1. As1 In4 P3 in P3m1, [0001] axis strained by +2.4%, remaining dimensions unchanged: DFT (PBEsol) energy relative to the unstrained structure 5.644 meV per atom, uniaxial stress (tension positive) 2.842 GPa
2. chalcopyrite zinc tin arsenide, [001] axis strained by -2.4%, remaining dimensions unchanged: vdW-DF2 energy relative to the unstrained structure 3.548 meV per atom, uniaxial stress (tension positive) -1.607 GPa
3. ScAlO3 in P21/m, +3% biaxial strain in the (100) plane, other dimensions held: rigid-ion Morse (force field) energy relative to the unstrained structure 23.58 meV per atom, average in-plane stress (σxx + σyy)/2 (tensile > 0) 10.12 GPa
4. cubic aluminum phosphide, [111] axis strained uniaxially by +2.4%: r2SCAN+D3(BJ)-ATM energy relative to the unstrained structure 5.875 meV per atom, uniaxial stress (tension positive) 3.860 GPa
5. ZrGeO4 in I41/amd, -0.5% biaxial strain in the (001) plane: rigid-ion Morse (force field) energy relative to the unstrained structure 0.941 meV per atom, average in-plane stress (σxx + σyy)/2 (tensile > 0) -2.565 GPa
6. Ag2 Ga1 In1 Se2 Te2 in C2, +3% isotropic strain within the (001) plane: PET-OMAD-S+D3(BJ) (machine-learned potential) energy relative to the unstrained structure 11.43 meV per atom, average in-plane stress (σxx + σyy)/2 (tensile > 0) 2.240 GPa
7. Bi4 S3 Sb2 in P3̄m1, +0.75% isotropic strain within the (0001) plane: DFT-LDA energy relative to the unstrained structure 0.819 meV per atom, average in-plane stress (σxx + σyy)/2 (tensile > 0) 0.725 GPa
8. ilmenite-type sodium niobate, -2% isotropic strain within the (0001) plane: DFT (PBEsol) energy relative to the unstrained structure 9.320 meV per atom, average in-plane stress (σxx + σyy)/2 (tensile > 0) -5.925 GPa
9. S1 Sc2 Se2 in Immm, +3% isotropic strain within the (001) plane: MS0 energy relative to the unstrained structure 17.42 meV per atom, average in-plane stress (σxx + σyy)/2 (tensile > 0) 4.165 GPa
10. Ga2Se2Te in I41md, -3% uniaxial strain along [001], other dimensions held: PET-OMAD-S (machine-learned potential) energy relative to the unstrained structure 2.717 meV per atom, uniaxial stress (tension positive) -1.071 GPa
11. C3 In2 N6 in C2/m, [100] axis strained uniaxially by -3%: DFT (r2SCAN) energy relative to the unstrained structure 2.418 meV per atom, uniaxial stress (tension positive) -2.213 GPa
12. magnesium boron nitride in P4/mmm, ε_biax = +2% in the (001) plane, all other strains zero: DFT-LDA energy relative to the unstrained structure 7.033 meV per atom, average in-plane stress (σxx + σyy)/2 (tensile > 0) 5.841 GPa
13. Hf1 Sc1 Zr3 in Cm, +0.8% isotropic strain within the (001) plane: PET-OMat-S (machine-learned potential) energy relative to the unstrained structure 1.113 meV per atom, average in-plane stress (σxx + σyy)/2 (tensile > 0) 0.945 GPa
14. Cd2 Mn1 S3 in P6₃mc, +1% isotropic strain within the (112̄0) plane: PET-OMat-S (machine-learned potential) (remark: not the ground state) energy relative to the unstrained structure 1.174 meV per atom, average in-plane stress (σxx + σyy)/2 (tensile > 0) 0.774 GPa
15. baddeleyite titanium dioxide, under +3% shear between [100] and [010]: DFT (PBEsol) energy relative to the unstrained structure 3.527 meV per atom, shear stress σs 3.936 GPa
16. Cd2 Hg4 S1 Te5 in P3m1, [11̄00] axis strained uniaxially by +1%: r2SCAN+SOC energy relative to the unstrained structure 0.389 meV per atom, uniaxial stress (tension positive) 0.374 GPa
17. lithium hafnium chloride in R3̄, [112̄0] axis strained uniaxially by -2%: r2SCAN+rVV10 energy relative to the unstrained structure 1.378 meV per atom, uniaxial stress (tension positive) -1.016 GPa
18. Ba1 Ca3 Ge8 in R32, [0001] axis strained uniaxially by -4.5%: DFT (r2SCAN) energy relative to the unstrained structure 15.00 meV per atom, uniaxial stress (tension positive) -4.386 GPa
19. gallium(II) sulfide in R3̄m, [112̄0] axis strained uniaxially by -1%: r2SCAN+D3(BJ) energy relative to the unstrained structure 0.813 meV per atom, uniaxial stress (tension positive) -1.132 GPa
20. Ni6 Sn1 Ta1 in P4/mmm, +2% isotropic strain within the (110) plane: PET-OMat-S (machine-learned potential) energy relative to the unstrained structure 10.21 meV per atom, average in-plane stress (σxx + σyy)/2 (tensile > 0) 6.257 GPa
21. Ca2 F2 S1 in P3̄m1, under +3% shear between [0001] and [11̄00]: DFT (PBEsol) energy relative to the unstrained structure 2.352 meV per atom, shear stress σs 1.479 GPa
22. Ba3In2O6 in I4/mmm, +2% biaxial strain in the (110) plane, other dimensions held: BEEF-vdW energy relative to the unstrained structure 8.145 meV per atom, average in-plane stress (σxx + σyy)/2 (tensile > 0) 3.682 GPa
23. In5N2PAs2 in R3m, +2.4% biaxial strain in the (0001) plane, other dimensions held: PET-OMAD-S (machine-learned potential) energy relative to the unstrained structure 12.02 meV per atom, average in-plane stress (σxx + σyy)/2 (tensile > 0) 3.439 GPa
24. alumina in R3m, ε_biax = +2.4% in the (101̄0) plane, all other strains zero: DFT (r2SCAN) energy relative to the unstrained structure 15.23 meV per atom, average in-plane stress (σxx + σyy)/2 (tensile > 0) 11.27 GPa